Calculated properties

DD-RSH-CAM run on β-Ga2O3 (C2/m), Cl on O's site, on the 4i site with 3 Ga neighbours at a mean 1.91 Å finished: r_min(Cl–Ga), charge state q = +1 = 2.28 Å, displacement of Cl from the lattice site in charge state +1 = 0.42 Å